Calculated properties

MgMnCu<sub>4</sub>Zn<sub>2</sub> [No. 123] by r²SCAN -> formation energy -0.1 eV atom⁻¹
MnCo3Ga4 [P4/mmm] by AM05 -> total magnetic moment per atom 0.3 μB per atom
In<sub>2</sub>Sn [No. 225], on the lattice of In2Ge by r²SCAN -> average nearest-neighbor distance ⟨d<sub>NN</sub>⟩ 2.956 angstrom, average of the 8 shortest interatomic distances from the Sn site 2.956 angstrom
Hf<sub>6</sub>InBi [No. 200], on the lattice of Ti6InBi by HSE12s -> calculated band gap 0.0 eV
Ti<sub>3</sub>V<sub>3</sub>Ir<sub>2</sub> [No. 155] by MACE-MPA-0 (machine-learned potential) (remark: without LO-TO splitting) -> highest phonon wavenumber at q = 0 (without LO–TO splitting) 245 cm-1
Sr2PtHg [R3m] by PET-MAD-S 1.6 (machine-learned potential) -> lowest zone-centre optic mode frequency (negative when imaginary) 50.57 cm-1
Ni<sub>2</sub>Cu<sub>2</sub>Zn [No. 166] by HSE06 -> formation energy 0.0 eV atom⁻¹
KAsH<sub>4</sub> [No. 5] by PBEsol -> average volume per atom 14 Å³/atom
Ca<sub>2</sub>NbN<sub>3</sub> [No. 15], -3% biaxial strain in the (010) plane, other dimensions held by HSE06 -> calculated band gap 3.1 eV
Sc<sub>3</sub>BiSeO<sub>5</sub> [No. 11] by r²SCAN -> theoretical density 5.665 g/cm3, average nearest-neighbor distance ⟨d<sub>NN</sub>⟩ 2.125 angstrom, cell parameter a 9.120 angstrom, b 3.541 angstrom, length of lattice vector c 9.967 angstrom, conventional unit-cell parameter β 113.7 °
MnRhCoSi [F-43m], -3% biaxial strain in the (001) plane by PBEsol+DMFT -> largest long-lived d-shell local moment in the paramagnetic state 3.512 μB, largest instantaneous d-shell moment m<sub>inst</sub> 3.675 μB
In<sub>2</sub>B<sub>2</sub>As<sub>3</sub>P [No. 42] by r²SCAN -> theoretical density 5.349 g/cm3, average nearest-neighbor distance ⟨d<sub>NN</sub>⟩ 2.222 angstrom, cell parameter a 7.385 angstrom, b 7.460 angstrom, length of lattice vector c 11.43 angstrom, average of the 2 shortest interatomic distances from the P site 2.061 angstrom
Ga6BAs7 [R3m] by PET-MAD-S 1.6 (machine-learned potential) -> average volume per atom 21 Å³/atom
Hf2Nb3Te4 [Cm] by PBEsol -> D(E) averaged from about 0.2 eV below to about 0.2 eV above E<sub>F</sub> 0.444 states/eV per atom
IrNi<sub>3</sub> [No. 12] by SevenNet-0 (machine-learned potential) -> average volume per atom 12 Å³/atom
BiGaSeO6 [P312] by PET-OMAD-S+D3(BJ) (machine-learned potential) -> average volume per atom 12 Å³/atom
Rh<sub>2</sub>Cu<sub>4</sub>Al [No. 12] by LDA (remark: doubtful: it includes the strain energy of another functional's geometry) -> formation energy -0.2 eV atom⁻¹
Zr<sub>2</sub>NiAu [No. 26] by r²SCAN -> cell parameter a 4.240 angstrom, b 5.504 angstrom, length of lattice vector c 6.360 angstrom, theoretical density 9.802 g/cm3, average nearest-neighbor distance ⟨d<sub>NN</sub>⟩ 2.685 angstrom
Ca<sub>2</sub>ZnNSb [No. 11] by HSE06 -> calculated band gap 0.8 eV
Sn<sub>5</sub>Ge<sub>3</sub>O<sub>8</sub> [No. 107] by TM (remark: doubtful: it includes the strain energy of another functional's geometry) -> formation energy -1.3 eV atom⁻¹
β-PbO2 [P42/mnm], +3% shear strain between [001] and [110] by MS1 -> total energy per atom referenced to zero strain 1.659 meV atom⁻¹, shear stress τ 1.224 GPa
SrCaHf<sub>2</sub>O<sub>6</sub> [No. 123] by SevenNet-0 (machine-learned potential) -> average volume per atom 14 Å³/atom
AgPd<sub>4</sub>Sn [No. 216] by LDA -> D(E) averaged from about 0.2 eV below to about 0.2 eV above E<sub>F</sub> 0.587 states/eV per atom
ZrHg<sub>2</sub>Sb [No. 119] by r²SCAN -> average volume per atom 22 Å³/atom